DFT results

Task: estimate the GGA-PBEsol result for Pb2Mg4SSe5 (space group P3m1).
Answer: mh* (harmonic average over directions) 1.044 m_0

Task: estimate the r2SCAN+D3(BJ) result for C14H10Br2 (space group P2_1/c, monoclinic) (at 1.5 GPa).
Answer: mh* (harmonic average over directions) 4.575 m_0

Q: What does r²SCAN give for α-cadmium diphosphide (-1% biaxial strain in the (100) plane)?
A: The mh* (harmonic average over directions) is 0.540 m_0, the E(ε) − E(0) is 1.595 meV/atom and the ⟨σ∥⟩ (tension positive) is -0.986 GPa.

Q: What does SCC-DFTB+LJ (tight binding) give for C20H10N2 (space group P-1, triclinic) (at 6 GPa) (remark: doubtful)?
A: The mh* (harmonic average over directions) is 4.017 m_0.